Simulation summary

We ran GGA-PBEsol on the band of the antisymmetric C-H stretch of CH3 bonded to N (the 2nd highest in wavenumber of 3 such; 3 modes per cell) at the reacting site after the step Hf-O-H* + SiH(NMe2)3 → Hf-O-SiH(NMe2)2* + HNMe2 (earlier: HfCl4 binds at O-H and loses Cl as HCl, then H2O replaces the grafted group's Cl with OH, releasing HCl (three times)) on α-cristobalite SiO2(101) with 4.9 single silanols per nm² (1.6 nm² cell) (remark: not checked against measurements; the product may have lower forms) and found that its infrared intensity (per cell, field normal to the surface) is 33 km/mol.